Computed values

## MnCoB<sub>2</sub> (Pmn2<sub>1</sub>, No. 31)
r2SCAN results
electrons per atom (filled shells, Mn 3d): 5.8
band centre from the Fermi level (filled shells, Mn 3d): -2.75 eV
electrons per atom (filled shells, Co 3d): 7.8
band centre from the Fermi level (filled shells, Co 3d): -2.46 eV
electrons per atom (filled shells, B 2p): 2.7
band centre from the Fermi level (filled shells, B 2p): -5.55 eV